DFT results

diamond cubic Si [Fd-3m], Se on Si's site next to interstitial O, charge +2, Cs symmetry
functional: RPBE at r2SCAN's lattice
mean O–Si distance over 2 neighbors of the defect O atom in a 64-site cell with one k-point: 1.631 Å